{"formula": "Ni4InSb", "sg": "C2/m, no. 12", "xc": "SOGGA11", "density of states within about 0.2 eV of the Fermi energy [states/eV per atom]": 0.820}
{"formula": "Sc2TiN2", "sg": "Immm, no. 71", "case": "at the lattice parameters of Sc2ZrN2", "xc": "LDA", "density of states within about 0.2 eV of the Fermi energy [states/eV per atom]": 0.638}